## Er5Au2Sb (I4/mcm)
r2SCAN results
Re εr at 633 nm wavelength: -3.4
imaginary part of the dielectric function at 633 nm: 14

## AgInSe2 (Pna21)
r²SCAN+rVV10 shifted to the HSE06 gap results
index of refraction along a at a wavelength of 589 nm: 2.79
refractive index nb at 589 nm: 2.84
refractive index along the c axis at 589 nm: 2.83
measured: AgInSe2 (I-42d): refractive index = 2.6251 (at 10000 nm, in the basal plane), refractive index = 2.6274 (at 10000 nm, along c)